DFT results

Within GGA-PBEsol, In_6 cluster on 1L-MoS<sub>2</sub> (lowest-energy geometry found, no chemical reaction with the support) (remark: the same calculation in r2SCAN+rVV10 missed its lab check; a larger cell may hold a lower, longer shape) is found to have a binding energy per atom against isolated adatoms (positive if bound) of 0.64 eV, an energy to detach one atom as an isolated adatom of 1.07 eV, a binding energy per atom against free atoms (positive if bound) of 1.94 eV, an energy to split into adsorbed clusters of 4 and 2 atoms of 1.34 eV and an energy to split into adsorbed clusters of 3 and 3 atoms of 1.93 eV.
MoOBr<sub>2</sub>* → MoOBr* + Br* on the Si-terminated Mo<sub>3</sub>Si(110) surface was studied in rev-vdW-DF2, where its Mo-Br distance in the transition state (breaking bond) equals 4.08 Å, its magnitude of the transition state's imaginary frequency (rigid slab) equals 33 cm-1, its net Bader charge on the adsorbate in the transition state equals -1.44 e and its zero-point correction to the forward barrier equals -0.01 eV.
Within transition-state theory on r2SCAN+rVV10, the reaction Si-H* + BuSH → Si-SBu* + H2 (BuSH = butanethiol) on H-terminated Si<sub>0.5</sub>Ge<sub>0.5</sub>(100)-(2×1) (one H per dimer atom) (1.22 nm² surface unit cell, gas-phase pressure of 10 Pa) (remark: this method missed its lab check on sticking probabilities; one random arrangement of the alloy) is found to have a Arrhenius activation energy of the reaction from the adsorbed state (250 °C) of 1.46 eV, a log10 of the prefactor of the reaction from the adsorbed state in s⁻¹ (250 °C) of 11.9, a log10 of the rate constant of the reaction from the adsorbed state in s⁻¹ (250 °C) of -2.2, a log10 of the reverse rate constant in s⁻¹ (250 °C) of -9.0 and a log10 of the reaction probability per collision (250 °C) of -16.0.
Within RPBE//rev-vdW-DF2, the reaction Nb(Cp)* → Nb(cyclo[CCHCHCHCH])* + H* on Si-terminated NbSi2(10-12) (remark: this method puts whole depositions too far uphill) is found to have a reaction energy (each species adsorbed separately) of 0.36 eV.
A Ga atom (bonded to 4 O; 3.26 Å from the defect) at interstitial H (charge -1; as H on metal; nearest metals In at 1.9 Å, In at 2.0 Å, Zn at 2.8 Å, In at 2.9 Å and Ga at 3.2 Å) in amorphous In-Ga-Zn oxide (In:Ga:Zn = 1:4:1) was studied in LAK on r2SCAN geometries (remark: such values missed their lab check; a learned potential made the glass; usually not the lowest form at this charge; the sign means little, as η is near 1), where its quadrupole coupling C_Q of ⁷¹Ga equals -14.3 MHz.
Within transition-state theory on ωB97M-V//PBE0-D3(BJ), the gas-phase reaction Ba(NMe2)2 → BaH(NMe2) + MeN=CH2 (remark: not checked against measurements; the saddle lies below the separated products) is found to have a log10 of the high-pressure rate constant in s⁻¹ (200 °C) of 0.6, a log10 of the high-pressure rate constant in s⁻¹ (300 °C) of 3.9 and a log10 of the high-pressure rate constant in s⁻¹ (400 °C) of 5.8.
Within LAK on r2SCAN geometries, an In atom (bonded to 5 O and 1 H; to 5 O without the defect; 1.83 Å from the defect) at interstitial H (charge -1; as H on metal; nearest metals In at 1.8 Å, In at 1.8 Å, In at 3.2 Å, In at 3.3 Å and In at 3.5 Å) in amorphous 10:1:1 indium-gallium-zinc oxide (remark: such values missed their lab check, which had only other elements; a learned potential made the glass; usually not the lowest form at this charge; includes a lasting rearrangement of the glass) is found to have a quadrupole coupling C_Q of ¹¹⁵In of -162 MHz.
Within PBEsol + SOC + Landauer transport, the bcc W(110) / one sheet of 2H-MoS2 / bcc W(110) junction (stacking order bottom→top, 6:5:6 surface-cell matching, strains up to 1.2%, each layer's close-packed direction rotated by 19°, then 19°, relative to the one beneath, sheet aligned by its zigzag rows) (remark: the same calculation in r2SCAN missed its lab check on sharp joins of pure metals; an idealized interface) is found to have a specific resistance of 3.37 fΩ m², a mean electron reflection probability of 71.2 % and a Landauer conductance per area of 0.2110 ×10¹⁵ S/m².
Within HSE, a Si atom (bonded to 4 O at 1.58 to 1.61 Å; 5.9 Å into the amorphous SiO2 from the interface) (the lower in binding energy of 2 such) in a stack of interface model of orthorhombic HfO<sub>2</sub>(100) on a-SiO<sub>2</sub> (remark: one small model of the interface) is found to have an intrinsic-atomic-orbital (IAO) charge of Si (ground state) of 1.86 e.
A Zn atom (bonded to 4 O; 3.58 Å from the defect) at an O vacancy holding two H (charge 0; as two H on metals; the missing O was bonded to 1 In and 3 Zn; nearest metals Zn at 2.1 Å, Zn at 2.1 Å, Zn at 2.3 Å, In at 2.3 Å and Zn at 3.2 Å) in amorphous In-Zn oxide (In:Zn = 1:3) was studied in r²SCAN (remark: such values missed their lab check; a learned potential made the glass), where its quadrupole coupling C_Q of ⁶⁷Zn equals 22.4 MHz and its field-gradient asymmetry η equals 0.82.
Within r2SCAN+rVV10, initially bare GaN(10-10), after adsorbing 6.1 HF per nm² (0.99 nm² cell) is found to have a mean Bader charge (added F bonded to 1 Ga) of -0.75 e and a mean F-Ga bond length (added F bonded to 1 Ga) of 1.768 Å.
Within DLPNO-CCSD(T)/CBS//B3LYP-D4 plus ωB97M-V/SMD solvation, the aqueous cleavage of the Si-O bond of SiF2-O in the ring SiF2O(SiH2O) (a cluster model of strained SiO2) by F⁻ (3 extra explicit H2O, [etchant] = 1 M, associative pathway) (remark: this method missed its lab check) is found to have a Gibbs energy of the reactant complex relative to the separated reactants (25 °C) of 41.2 kJ/mol, a Gibbs energy of the intermediate relative to the separated reactants (adduct, 25 °C) of -72.1 kJ/mol, a Gibbs energy of the second transition state relative to the separated reactants (Si-O breaks, 25 °C) of -55.5 kJ/mol and a Gibbs energy of the product complex relative to the separated reactants (25 °C) of -136.1 kJ/mol.
Within ωB97M-V//r2SCAN+rVV10, the reaction N-H* + Hf(NO3)4 → N-Hf(NO3)3* + HNO3 on β-Si<sub>3</sub>N<sub>4</sub>(0001) with 6.0 OH/nm² and 6.0 NH/nm² (1.50 nm² of surface per supercell) (remark: r2SCAN+rVV10 missed its lab check on barriers; includes a surface proton's move; other bonds change too; the slab has a lower form) is found to have an activation barrier (from the adsorbed state) of 2.62 eV.
Within r2SCAN+rVV10 with HSE06 band edges, a Cl dopant on a P site in zinc-blende InP in F-43m (growth conditions chosen to minimise the dopant's formation energy, chemical potentials of -2.02 eV (Cl) and -0.71 eV (P) referenced to the elements) (remark: not checked against measurements) is found to have a formation energy with Fermi level at valence band top (charge +2) of -0.48 eV, a formation energy with Fermi level at valence band top (charge 0) of 2.00 eV and a formation energy with Fermi level in mid gap of 0.94 eV.
SiCl4 adsorbed on W(110), with half a layer of O in threefold hollows (2×1) (coverage 0.88 per nm², intact) was studied in RPA@PBEsol//r2SCAN+rVV10 (remark: not checked against measurements; at best metastable, as a reacted form is lower in r2SCAN+rVV10), where its adsorption energy (negative if bound) equals -0.40 eV.
the polar Pca2₁ phase of Hf<sub>0.5</sub>Zr<sub>0.5</sub>O<sub>2</sub> with 18.8 cat.% Ti (cell relaxed to zero stress, single Hf<sub>13</sub>Zr<sub>13</sub>Ti<sub>6</sub>O<sub>64</sub> SQS, all units switched together through Pbcm, oxygen penetrating the cation planes) was studied in GGA-PBEsol (remark: not checked against measurements), where its switching barrier equals 105.3 meV per formula unit, its energy of the reversed state relative to the start, with the dopants left in place equals -1.5 meV per formula unit and its spontaneous polarization (half the charge switched along c) equals 70.2 μC/cm².